First-principles data

formula, system, theory, remark, result
"amorphous multicomponent oxide with In, Ga and Zn cations in a mole ratio of 1:1:2", "Zn atom (bonded to 4 O; 2.83 Å from the defect) at an O vacancy holding one H (charge +1; as H on metal; the missing O was bonded to 1 In and 2 Zn; nearest metals Zn at 1.8 Å, In at 2.0 Å, Zn at 2.8 Å, Zn at 2.9 Å and Zn at 3.0 Å)", HSE06 on r²SCAN geometries, "such values missed their lab check; a learned potential made the glass; the sign means little, as η is near 1", ⁶⁷Zn quadrupole coupling constant (C_Q) -35.1 MHz
"amorphous multicomponent oxide with In, Ga and Zn cations in a mole ratio of 4:1:1", "Zn atom (bonded to 5 O; 2.33 Å from the defect) at interstitial H (charge +1; as a hydroxyl; nearest metals Zn at 2.3 Å, In at 2.6 Å, Ga at 2.7 Å, In at 2.7 Å and In at 2.9 Å)", DFT (r2SCAN), such values missed their lab check; a learned potential made the glass; includes a lasting rearrangement of the glass, ⁶⁷Zn quadrupole coupling constant (C_Q) 9.1 MHz; η_Q 0.81
"amorphous multicomponent oxide with In, Ga and Zn cations in a mole ratio of 3:1:1", "Zn atom (bonded to 4 O; 2.98 Å from the defect) at interstitial H (charge -1; as H on metal; nearest metals In at 1.9 Å, In at 1.9 Å, Ga at 2.7 Å, Zn at 3.0 Å and Zn at 3.0 Å)", LAK on r²SCAN geometries, "such values missed their lab check; a learned potential made the glass; usually not the lowest form at this charge; includes a lasting rearrangement of the glass; the sign means little, as η is near 1", ⁶⁷Zn quadrupole coupling constant (C_Q) -25.4 MHz
"amorphous multicomponent oxide with In, Ga and Zn cations in a mole ratio of 2:2:1", "Zn atom (bonded to 5 O; to 4 O without the defect; 3.06 Å from the defect) at interstitial H (charge -1; as H on metal; nearest metals Ga at 1.6 Å, In at 1.9 Å, Ga at 2.7 Å, Zn at 3.1 Å and Ga at 3.2 Å)", DFT (r2SCAN), such values missed their lab check; a learned potential made the glass; usually not the lowest form at this charge, ⁶⁷Zn quadrupole coupling constant (C_Q) 22.5 MHz; η_Q 0.79
amorphous In-Ga-Zn oxide (In:Ga:Zn = 5:1:3), "Zn atom (bonded to 5 O at 1.90 to 2.42 Å), defect-free, quenched sample 4", DFT (r2SCAN), such values missed their lab check; a learned potential made the glass, ⁶⁷Zn quadrupole coupling constant (C_Q) -26.0 MHz; η_Q 0.57
"amorphous multicomponent oxide with In, Ga and Zn cations in a mole ratio of 1:1:4", "Zn atom (bonded to 4 O; 3.59 Å from the defect) at an O vacancy holding two H (charge 0; as two H on metals; the missing O was bonded to 4 Zn; nearest metals Zn at 1.9 Å, Zn at 2.0 Å, Zn at 2.1 Å, Zn at 2.1 Å and Zn at 3.7 Å)", LAK on r²SCAN geometries, such values missed their lab check; a learned potential made the glass; includes a lasting rearrangement of the glass, ⁶⁷Zn quadrupole coupling constant (C_Q) 16.7 MHz
amorphous Ga-Zn mixed oxide with a molar Ga-to-Zn ratio of 1:2, "Zn atom (bonded to 4 O at 1.91 to 2.00 Å), defect-free, quenched sample 2", DFT (r2SCAN), such values missed their lab check; a learned potential made the glass, ⁶⁷Zn quadrupole coupling constant (C_Q) -16.6 MHz; η_Q 0.62
amorphous In-Zn mixed oxide with a molar In-to-Zn ratio of 1:2, "Zn atom (bonded to 4 O; to 5 O without the defect; 2.25 Å from the defect) at an O vacancy (charge +2; the missing O was bonded to 2 In and 2 Zn; nearest metals In at 2.2 Å, Zn at 2.3 Å, Zn at 2.4 Å, In at 2.6 Å and Zn at 3.4 Å)", HSE06 on r²SCAN geometries, such values missed their lab check; a learned potential made the glass; includes a lasting rearrangement of the glass, ⁶⁷Zn quadrupole coupling constant (C_Q) 35.8 MHz
"amorphous multicomponent oxide with In, Ga and Zn cations in a mole ratio of 2:1:1", "Zn atom (bonded to 4 O; 3.69 Å from the defect) at interstitial H (charge -1; as H on metal; nearest metals In at 1.7 Å, Zn at 2.3 Å, Ga at 3.0 Å, In at 3.4 Å and In at 3.4 Å)", HSE06 on r²SCAN geometries, such values missed their lab check; a learned potential made the glass; usually not the lowest form at this charge, ⁶⁷Zn quadrupole coupling constant (C_Q) -25.3 MHz
amorphous Ga-Zn mixed oxide with a molar Ga-to-Zn ratio of 1:5, "Zn atom (bonded to 5 O; 3.81 Å from the defect) at interstitial H (charge -1; as H on metal; nearest metals Ga at 1.6 Å, Zn at 2.0 Å, Zn at 2.8 Å, Zn at 2.9 Å and Zn at 3.1 Å)", DFT (r2SCAN), such values missed their lab check; a learned potential made the glass; usually not the lowest form at this charge; includes a lasting rearrangement of the glass, ⁶⁷Zn quadrupole coupling constant (C_Q) 18.0 MHz; η_Q 0.42
amorphous In-Zn mixed oxide with a molar In-to-Zn ratio of 1:5, "Zn atom (bonded to 4 O at 1.97 to 2.09 Å), defect-free, quenched sample 2", r²SCAN with semicore states, such values missed their lab check; a learned potential made the glass, ⁶⁷Zn quadrupole coupling constant (C_Q) 22.7 MHz
"amorphous multicomponent oxide with In, Ga and Zn cations in a mole ratio of 1:3:6", "Zn atom (bonded to 4 O; 2.55 Å from the defect) at interstitial H (charge -1; as H on metal; nearest metals Ga at 1.6 Å, Zn at 1.9 Å, Zn at 2.6 Å, Ga at 2.7 Å and Ga at 3.1 Å)", DFT (r2SCAN), such values missed their lab check; a learned potential made the glass; usually not the lowest form at this charge, ⁶⁷Zn quadrupole coupling constant (C_Q) -17.8 MHz; η_Q 0.76
low-density a-InGaZnO4 model with ρ = 5.24 g·cm⁻³, "Zn atom (bonded to 3 O and 1 H; to 4 O without the defect; 1.80 Å from the defect) at interstitial H (charge -1; as H on metal; nearest metals Zn at 1.6 Å, Zn at 1.8 Å, Zn at 3.3 Å, Ga at 3.4 Å and Ga at 3.7 Å)", LAK on r²SCAN geometries, such values missed their lab check; a learned potential made the glass; usually not the lowest form at this charge, ⁶⁷Zn quadrupole coupling constant (C_Q) -23.6 MHz
amorphous Ga-Zn mixed oxide with a molar Ga-to-Zn ratio of 1:1, "Zn atom (bonded to 4 O; 3.71 Å from the defect) at an O vacancy holding one H (charge +1; as H on metal; the missing O was bonded to 2 Ga and 1 Zn; nearest metals Zn at 1.9 Å, Ga at 2.1 Å, Ga at 2.2 Å, Ga at 3.2 Å and Zn at 3.2 Å)", LAK on r²SCAN geometries, such values missed their lab check; a learned potential made the glass, ⁶⁷Zn quadrupole coupling constant (C_Q) 21.6 MHz
amorphous In-Zn mixed oxide with a molar In-to-Zn ratio of 1:1, "Zn atom (bonded to 3 O; to 4 O without the defect; 2.22 Å from the defect) at an O vacancy (charge 0; the missing O was bonded to 2 In and 3 Zn; nearest metals Zn at 1.7 Å, In at 2.0 Å, Zn at 2.2 Å, Zn at 2.6 Å and In at 2.6 Å)", HSE06 on r²SCAN geometries, "such values missed their lab check; a learned potential made the glass; the sign means little, as η is near 1", ⁶⁷Zn quadrupole coupling constant (C_Q) -45.7 MHz
"amorphous multicomponent oxide with In, Ga and Zn cations in a mole ratio of 1:2:1", "Zn atom (neighbours O at 1.94, 1.96 and 2.24 Å; H at 1.59 Å; nearest metal Ga at 2.91 Å; 1.59 Å from the defect) at interstitial H (charge -1; as H on metal; nearest metals Zn at 1.6 Å, Ga at 1.8 Å, In at 3.1 Å, Ga at 3.2 Å and Ga at 3.2 Å)", HSE06 on r²SCAN geometries, such values missed their lab check; a learned potential made the glass; usually not the lowest form at this charge, ⁶⁷Zn quadrupole coupling constant (C_Q) 37.0 MHz; η_Q 0.29
amorphous In-Ga-Zn oxide (In:Ga:Zn = 2:1:2), "Zn atom (bonded to 4 O; 3.54 Å from the defect) at an O vacancy holding one H (charge +1; as H on metal; the missing O was bonded to 3 In; nearest metals In at 2.1 Å, In at 2.1 Å, In at 2.6 Å, In at 3.3 Å and Zn at 3.5 Å)", DFT (r2SCAN), such values missed their lab check; a learned potential made the glass, ⁶⁷Zn quadrupole coupling constant (C_Q) 16.0 MHz; η_Q 0.18
"amorphous multicomponent oxide with In, Ga and Zn cations in a mole ratio of 3:1:2", "Zn atom (bonded to 5 O; 3.30 Å from the defect) at interstitial H (charge -1; as H on metal; nearest metals Ga at 1.6 Å, In at 2.2 Å, Zn at 3.2 Å, Zn at 3.3 Å and Zn at 3.3 Å)", LAK on r²SCAN geometries, "such values missed their lab check; a learned potential made the glass; usually not the lowest form at this charge; the sign means little, as η is near 1", ⁶⁷Zn quadrupole coupling constant (C_Q) -10.3 MHz
"amorphous multicomponent oxide with In, Ga and Zn cations in a mole ratio of 1:3:2", "Zn atom (bonded to 5 O; 3.26 Å from the defect) at an O vacancy holding one H (charge -1; as H on metal; the missing O was bonded to 1 In, 1 Ga and 1 Zn; nearest metals Zn at 1.5 Å, Ga at 1.6 Å, In at 2.4 Å, Ga at 3.1 Å and Zn at 3.3 Å)", HSE06 on r²SCAN geometries, "such values missed their lab check; a learned potential made the glass; the structure isn't a minimum in HSE06; metals trap two of the electrons, and in HSE06 such forms are almost never as stable as charge +1", ⁶⁷Zn quadrupole coupling constant (C_Q) 18.5 MHz
amorphous Ga-Zn oxide (Ga:Zn = 2:1), "Zn atom (bonded to 5 O at 1.88 to 2.29 Å), defect-free, quenched sample 1", DFT (r2SCAN), such values missed their lab check; a learned potential made the glass, ⁶⁷Zn quadrupole coupling constant (C_Q) -32.7 MHz; η_Q 0.05
amorphous In-Zn mixed oxide with a molar In-to-Zn ratio of 1:3, "Zn atom (bonded to 4 O; to 5 O without the defect; 3.71 Å from the defect) at an O vacancy (charge +2; the missing O was bonded to 1 In and 3 Zn; nearest metals Zn at 2.1 Å, In at 2.2 Å, Zn at 2.3 Å, Zn at 2.4 Å and In at 3.4 Å)", HSE06 on r²SCAN geometries, such values missed their lab check; a learned potential made the glass; includes a lasting rearrangement of the glass, ⁶⁷Zn quadrupole coupling constant (C_Q) 21.0 MHz
"amorphous multicomponent oxide with In, Ga and Zn cations in a mole ratio of 10:1:1", "Zn atom (bonded to 4 O; 3.44 Å from the defect) at interstitial H (charge -1; as a hydroxyl; nearest metals In at 2.5 Å, In at 2.6 Å, In at 2.8 Å, In at 2.8 Å and Zn at 3.4 Å)", DFT (r2SCAN), "such values missed their lab check; a learned potential made the glass; it may ionize in a larger cell; metals trap two of the electrons, and in HSE06 such forms are almost never as stable as charge +1; the sign means little, as η is near 1", ⁶⁷Zn quadrupole coupling constant (C_Q) -17.4 MHz; η_Q 0.91
"amorphous multicomponent oxide with In, Ga and Zn cations in a mole ratio of 2:3:1", "Zn atom (bonded to 4 O; 3.79 Å from the defect) at interstitial H (charge -1; as H on metal; nearest metals Ga at 1.5 Å, Ga at 1.9 Å, Ga at 3.1 Å, Ga at 3.6 Å and In at 3.8 Å)", LAK on r²SCAN geometries, such values missed their lab check; a learned potential made the glass; usually not the lowest form at this charge; includes a lasting rearrangement of the glass, ⁶⁷Zn quadrupole coupling constant (C_Q) 12.3 MHz
"amorphous multicomponent oxide with In, Ga and Zn cations in a mole ratio of 4:2:3", "Zn atom (bonded to 4 O; 3.96 Å from the defect) at an O vacancy holding one H (charge -1; as H on metal; the missing O was bonded to 1 In, 1 Ga and 1 Zn; nearest metals Zn at 1.8 Å, In at 1.8 Å, In at 2.8 Å, In at 2.9 Å and Ga at 3.1 Å)", DFT (r2SCAN), "such values missed their lab check; a learned potential made the glass; metals trap two of the electrons, and in HSE06 such forms are almost never as stable as charge +1", ⁶⁷Zn quadrupole coupling constant (C_Q) 15.8 MHz; η_Q 0.28